Computed values

GGA-PBEsol gives tungsten incorporated on the titanium sublattice (site 2 of 2) in monoclinic Ti3SnC (C2/m) (1 of 18 replaced) a ΔE_sub of 1.65 eV.
HSE predicts that Li substituting for Mg in Mg2Hf2Ti (I4/mmm) (1 in 10) has a ΔE_sub of 0.23 eV.